formula & case & functional & remark & mean H-Si ICOHP (added H bonded to 1 Si) [eV] & mean H-Si bond order ICOBI (added H bonded to 1 Si) \\
\hline
Si(110):H with one H on every top-layer Si atom, after uptake of 1.6 HCl per nm² & in-plane supercell area: 1.25 nm2 & r²SCAN+rVV10 & a rebuilt layer, which a real surface needn't reach; from a provisional projection & -6.26 & 0.93 \\